Calculated properties

compound & case & theory & remark & binding energy of occupied level 5 (counted from the highest, with levels of like energy grouped) [eV] & binding energy of occupied level 6 (counted from the highest, with levels of like energy grouped) [eV] \\
\hline
gaseous CH3C≡CH & name: propyne & G0W0@ωB97X-D3(BJ)//ωB97X-D3(BJ) & not checked against measurements & 23.0 & 25.1 \\